| compound | symmetry | system | functional | remark | result |
|---|---|---|---|---|---|
| HgSbP | P3m1 | - | r2SCAN+D3(BJ) | - | DOS within ~0.4 eV of EF 0.120 states/eV per atom; maximum zone-centre phonon frequency ω_max of the modelled cell 356.5 cm-1 |
| Au5V | P2/m | under biaxial strain of +0.75% in the (001) plane | vdW-DF2 | - | DOS within ~0.4 eV of EF 0.658 states/eV per atom; maximum spin magnetic moment on a single atom 2.317 Bohr magnetons |
| MoRh2Si | P4/mmm | - | MS-PBEl | - | DOS within ~0.4 eV of EF 0.606 states/eV per atom |
| La2Pd2ZnHgGa4 | C222 | - | r2SCAN+SOC | - | DOS within ~0.4 eV of EF 0.559 states/eV per atom |
| ordered Ti2BiSb2.5As0.5 | Amm2 | under biaxial strain of -1.2% in the (010) plane | DFT-PBEsol | - | DOS within ~0.4 eV of EF 0.448 states/eV per atom; energy relative to the unstrained structure 3.883 meV/atom; avg. in-plane stress (+ = tension) -2.490 GPa |
| HfPt | P4/nmm | - | DFT-HSE06 | - | DOS within ~0.4 eV of EF 0.601 states/eV per atom |
| AgCuGa4 | P4/mmm | - | vdW-DF-cx | - | DOS within ~0.4 eV of EF 0.299 states/eV per atom |
| N6Nb2Ta3Ti | R32 | - | DFT-PBEsol | - | DOS within ~0.4 eV of EF 0.281 states/eV per atom; Voigt–Reuss–Hill shear modulus 213.5 GPa; Young's modulus (Voigt–Reuss–Hill average) 530.4 GPa; C11 636.7 GPa; C12 218.6 GPa; C13 174.7 GPa |
| FeMn2Nb3Ru6 | Immm | - | DFT-r2SCAN | doubtful: the average over energy may be far from the value at the Fermi level itself, and can even change the other way | DOS within ~0.4 eV of EF 0.560 states/eV per atom |
| Al3C3Ta5Zr | Cm | - | rev-vdW-DF2 | - | DOS within ~0.4 eV of EF 0.300 states/eV per atom |
| AgGaSrZn | Cm | - | DFT-HSE06 | - | DOS within ~0.4 eV of EF 0.385 states/eV per atom |
| L10 PdZn | P4/mmm | - | LDA (VWN) | - | DOS within ~0.4 eV of EF 0.323 states/eV per atom |
| AlNiRhZn | Imm2 | - | DFT-HSE06 | - | DOS within ~0.4 eV of EF 0.313 states/eV per atom |
| ordered Ta0.5Nb1.5Se | P4mm | - | SCAN+rVV10 | - | DOS within ~0.4 eV of EF 0.544 states/eV per atom |
| AsP2Sb | Cm | - | DFT (LDA) | doubtful: it relaxed to a cell whose proportions differ from the given one's by over 8% | DOS within ~0.4 eV of EF 0.201 states/eV per atom; mixing energy relative to AsP and SbP in the P-3m1 structure 5.665 meV/atom |
| CrV4W | P4/mmm | - | DFT-r2SCAN | - | DOS within ~0.4 eV of EF 1.180 states/eV per atom; maximum zone-centre phonon frequency ω_max of the modelled cell 294.2 cm-1 |
| GeSSe | Pmn21 | - | rev-vdW-DF2 | - | DOS within ~0.4 eV of EF 0.232 states/eV per atom; Voigt–Reuss–Hill shear modulus 20.76 GPa; Young's modulus (Voigt–Reuss–Hill average) 52.78 GPa; Poisson's ratio νH in the Hill approximation 0.271 |
| AlCFe2La2Si | Cm | - | DFT (LDA) | - | DOS within ~0.4 eV of EF 0.552 states/eV per atom |
| BiFeNaO6Ti | R3 | - | DFT-HSE06 | - | DOS within ~0.4 eV of EF 0.167 states/eV per atom; spin polarisation in the vicinity of the Fermi level 95.93 %; maximum spin magnetic moment on a single atom 3.696 Bohr magnetons |
| PdZr2 | C2/m | - | r2SCAN+SOC | - | DOS within ~0.4 eV of EF 0.667 states/eV per atom |
| C3GeSi5Sn | Cm | - | AM05 | - | DOS within ~0.4 eV of EF 0.218 states/eV per atom |
| AsLa2Te | C2/m | - | DFT-HSE06 | - | DOS within ~0.4 eV of EF 0.341 states/eV per atom |
| GePb10C | P3m1 | - | DFT-r2SCAN | - | DOS within ~0.4 eV of EF 0.329 states/eV per atom |
| AlMo3Nb2 | P2/m | - | DFT-r2SCAN | - | DOS within ~0.4 eV of EF 0.791 states/eV per atom |
| ordered MgHf1.5Zr0.5In3 | I4mm | - | r2SCAN+D3(BJ)-ATM | - | DOS within ~0.4 eV of EF 0.464 states/eV per atom; mixing energy relative to MgHf2In3 and MgZr2In3 in the P4/mmm structure 0.208 meV/atom |
| ordered TaW0.5Mo0.5 | P4/mmm | - | DFT-r2SCAN | - | DOS within ~0.4 eV of EF 0.750 states/eV per atom |
| Bi3HfHgLa | P21/m | - | DFT-r2SCAN | - | DOS within ~0.4 eV of EF 0.355 states/eV per atom |
| BaGeZn | Cmcm | - | DFT (LDA) | - | DOS within ~0.4 eV of EF 0.364 states/eV per atom |
| YZr2Rh2Pt | I4/mmm | - | DFT-HSE06 | - | DOS within ~0.4 eV of EF 0.525 states/eV per atom |
| In3Ru6TaZr2 | Cmmm | - | r2SCAN+SOC | - | DOS within ~0.4 eV of EF 0.478 states/eV per atom |
| VCo3 | Pm-3m | - | DFT-r2SCAN | - | DOS within ~0.4 eV of EF 0.795 states/eV per atom |
| Sr2PdPtAg2Ge4 | C222 | - | DFT-r2SCAN | - | DOS within ~0.4 eV of EF 0.430 states/eV per atom; maximum zone-centre phonon frequency ω_max of the modelled cell 201.2 cm-1; mixing energy relative to SrPdAgGe2 and SrPtAgGe2 in the I-4m2 structure -2.143 meV/atom |